Compound  Symmetry  Theory  Calculated band gap [eV]
KAlSbH  R3m  AK13  2.76